DFT results

| Formula | Space group | Case | Functional | Cell volume per atom [Å³ per atom] |
|---|---|---|---|---|
| Ag2SiTe3 | Imm2 | +1.5% uniaxial strain along [100] | SCAN+rVV10 | 29.6 |
| CoAg3Cu4 | P2/m | - | r2SCAN | 13.8 |